Computed values

We ran DFT (r2SCAN) on hexagonal Sc2As [P-62m, #189] and found that its n(Sc 3d) per atom summed over filled states is 2.0, its scandium 3d band centre (filled states only, Fermi level at zero) is -1.69 eV, its n(As 4s) per atom summed over filled states is 1.5, its arsenic 4s band centre (filled states only, Fermi level at zero) is -11.65 eV, its n(As 4p) per atom summed over filled states is 4.0 and its arsenic 4p band centre (filled states only, Fermi level at zero) is -3.73 eV.
We ran r2SCAN+U on tetragonal BaYFe2O5 [P4/mmm, #123] and found that its n(Ba 5p) per atom summed over filled states is 5.9, its occupied Ba 5p band centre relative to the VBM is -12.83 eV, its n(Y 4d) per atom summed over filled states is 1.2, its occupied Y 4d band centre relative to the VBM is -4.73 eV, its n(Fe 3d) per atom summed over filled states is 5.9 and its occupied Fe 3d band centre relative to the VBM is -6.03 eV.
We ran DFT (r2SCAN) on tetragonal LiHf2Al9 [P4/mmm, #123] and found that its n(Hf 5d) per atom summed over filled states is 3.6, its hafnium 5d band centre (filled states only, Fermi level at zero) is -2.83 eV, its n(Al 3p) per atom summed over filled states is 2.2 and its aluminum 3p band centre (filled states only, Fermi level at zero) is -4.00 eV.
We ran r2SCAN+U on monoclinic Ce2Ta2O7Cl2 [C2/m, #12] and found that its n(Ce 5d) per atom summed over filled states is 1.2, its occupied Ce 5d band centre relative to the VBM is -4.79 eV, its n(Ce 4f) per atom summed over filled states is 1.2, its occupied Ce 4f band centre relative to the VBM is -0.35 eV, its n(Ta 5d) per atom summed over filled states is 2.3 and its occupied Ta 5d band centre relative to the VBM is -6.02 eV.
We ran DFT (r2SCAN) on tetragonal MgNi2RuC [P4/mmm, #123] and found that its n(Ni 3d) per atom summed over filled states is 8.8, its nickel 3d band centre (filled states only, Fermi level at zero) is -1.99 eV, its n(Ru 4d) per atom summed over filled states is 7.4, its ruthenium 4d band centre (filled states only, Fermi level at zero) is -2.58 eV, its n(C 2p) per atom summed over filled states is 3.4 and its carbon 2p band centre (filled states only, Fermi level at zero) is -5.77 eV.
We ran DFT (r2SCAN) on orthorhombic DyCoGe [Pnma, #62] and found that its n(Ge 4p) per atom summed over filled states is 3.2 and its germanium 4p band centre (filled states only, Fermi level at zero) is -2.91 eV.
When monoclinic C9H4Ag2N2O3 [C2/c, #15] is calculated with r2SCAN+rVV10, the n(N 2p) per atom summed over filled states is 2.7, the occupied N 2p band centre relative to the VBM is -6.00 eV, the n(H 1s) per atom summed over filled states is 0.7 and the occupied H 1s band centre relative to the VBM is -6.25 eV.
We ran r2SCAN+rVV10 on triclinic CrNb2Te6 [P-1, #2] and found that its n(Te 5p) per atom summed over filled states is 4.2 and its tellurium 5p band centre (filled states only, Fermi level at zero) is -2.79 eV.
When monoclinic C16H10AgClN2O4 [Pc, #7] is calculated with r2SCAN+rVV10, the n(Ag 4d) per atom summed over filled states is 9.8, the occupied Ag 4d band centre relative to the VBM is -1.91 eV, the n(C 2p) per atom summed over filled states is 2.7, the occupied C 2p band centre relative to the VBM is -4.83 eV, the n(O 2p) per atom summed over filled states is 4.7 and the occupied O 2p band centre relative to the VBM is -3.71 eV.
When tetragonal C17H12F12N12 [I-4, #82] is calculated with r2SCAN+rVV10, the n(C 2p) per atom summed over filled states is 2.4, the occupied C 2p band centre relative to the VBM is -5.14 eV, the n(H 1s) per atom summed over filled states is 0.7, the occupied H 1s band centre relative to the VBM is -5.29 eV, the n(N 2p) per atom summed over filled states is 3.1 and the occupied N 2p band centre relative to the VBM is -3.49 eV.
We ran r2SCAN+U+rVV10 on K2CuBr4 [P4/mmm] and found that its n(K 3p) per atom summed over filled states is 6.0, its occupied K 3p band centre relative to the VBM is -12.34 eV, its n(Cu 3d) per atom summed over filled states is 9.5, its occupied Cu 3d band centre relative to the VBM is -3.47 eV, its n(Br 4p) per atom summed over filled states is 5.6 and its occupied Br 4p band centre relative to the VBM is -1.72 eV.
We ran r2SCAN+rVV10 on orthorhombic GaRhO3 [Cmc2_1, #36] and found that its n(Ga 4s) per atom summed over filled states is 0.5, its occupied Ga 4s band centre relative to the VBM is -7.08 eV, its n(Ga 4p) per atom summed over filled states is 0.7, its occupied Ga 4p band centre relative to the VBM is -5.53 eV, its n(Rh 4d) per atom summed over filled states is 7.3 and its occupied Rh 4d band centre relative to the VBM is -2.31 eV.
We ran DFT (r2SCAN) on triclinic Ba3Pb2BiO9 [P-1, #2] and found that its n(Bi 6s) per atom summed over filled states is 1.2, its bismuth 6s band centre (filled states only, Fermi level at zero) is -9.64 eV, its n(Bi 6p) per atom summed over filled states is 1.1, its bismuth 6p band centre (filled states only, Fermi level at zero) is -5.10 eV, its n(O 2p) per atom summed over filled states is 5.1 and its oxygen 2p band centre (filled states only, Fermi level at zero) is -3.00 eV.
We ran DFT (r2SCAN) on V10Ge6B [P-31m] and found that its n(V 3d) per atom summed over filled states is 4.0, its vanadium 3d band centre (filled states only, Fermi level at zero) is -2.11 eV, its n(Ge 4s) per atom summed over filled states is 1.3, its germanium 4s band centre (filled states only, Fermi level at zero) is -9.79 eV, its n(Ge 4p) per atom summed over filled states is 3.1 and its germanium 4p band centre (filled states only, Fermi level at zero) is -3.96 eV.
We ran DFT (r2SCAN) on LiCe2CuO2Te2 [P-4m2] and found that its n(O 2p) per atom summed over filled states is 4.7, its occupied O 2p band centre relative to the VBM is -4.65 eV, its n(Te 5s) per atom summed over filled states is 1.7, its occupied Te 5s band centre relative to the VBM is -11.83 eV, its n(Te 5p) per atom summed over filled states is 4.9 and its occupied Te 5p band centre relative to the VBM is -3.35 eV.
We ran DFT (r2SCAN) on Pt2TiIn [Pmmn] and found that its n(In 5p) per atom summed over filled states is 2.5 and its indium 5p band centre (filled states only, Fermi level at zero) is -4.03 eV.